compound; symmetry; theory; result
AuCoO2; R-3m, No. 166; r2SCAN+U; "rate of change of the band gap with pressure -2.4 meV/GPa; calculated bandgap volume deformation potential αV 0.50 eV; calculated change in the smallest direct energy gap per unit volumetric strain -0.92 eV; bulk modulus −V(∂P/∂V) 209 GPa"
Bi2InNaCs2; Ibam, No. 72; r2SCAN+rVV10; "rate of change of the band gap with pressure 125 meV/GPa; calculated bandgap volume deformation potential αV -2.08 eV; calculated change in the smallest direct energy gap per unit volumetric strain -2.71 eV; bulk modulus −V(∂P/∂V) 16.7 GPa"
La2GeMoO8; I-4; DFT (r2SCAN); "rate of change of the band gap with pressure 16.5 meV/GPa; calculated bandgap volume deformation potential αV -2.17 eV; calculated change in the smallest direct energy gap per unit volumetric strain -3.32 eV; bulk modulus −V(∂P/∂V) 131 GPa"
Tutton's salt Tl2Fe(SO4)2·6H2O; -; r2SCAN+U; "rate of change of the band gap with pressure -12.0 meV/GPa; calculated bandgap volume deformation potential αV 0.32 eV; calculated change in the smallest direct energy gap per unit volumetric strain 0.33 eV; logarithmic derivative of the magnetic moment with respect to volume 0.00; bulk modulus −V(∂P/∂V) 26.9 GPa"